First-principles data

K4TlInCl6 (C2/m, monoclinic) by r2SCAN meta-GGA => cell volume per atom 31.8 Å³/atom